interstitial F at the metastable form of the coincidence interface of IrAl(110) with O-terminated α-quartz SiO2(0001), solute coverage 1 atom per 1.27 nm², 10:6 coincidence cell, 0° rotation, SiO2 strained 1.4% and -0.6% by DFT-PBEsol (remark: not checked against measurements; an idealized interface, with no sites tried inside the SiO2; the partner has distorted; the clean interface may be only metastable) → ΔE_seg for the preferred segregation site, vs an interstitial site in bulk IrAl (<0 = bound) -5.60 eV